compound	system	method	remark	energy as two hydroxyls less that as the whole molecule [eV]
one added water molecule (whole or as two hydroxyls) in amorphous InGaZnO4 of low density (5.24 g/cm³)	mean over sites beside voids	DD-PBE0	a learned potential made the glass; not checked against measurements, and a related check on crystals missed	-0.31